First-principles data

Crystal & System & Method & Remark & Result \\
\hline
the gas-phase ion-pair formation e⁻ + SeBr4 → SeBr3⁺ + Br⁻ + e⁻ & - & PBE0-D3(BJ)//ωB97X-D3(BJ) & not checked against measurements & thermochemical reaction threshold ΔE(0 K) 5.95 eV \\
GaN & Pdᵢ center, using elemental reference phases for the atomic chemical potentials & r2SCAN with HSE06 band edges & a lower state may be missing; not checked against measurements & defect formation energy with E_F halfway between the VBM and CBM 6.22 eV; favored charge state for the Fermi level at the gap center 0.00 e \\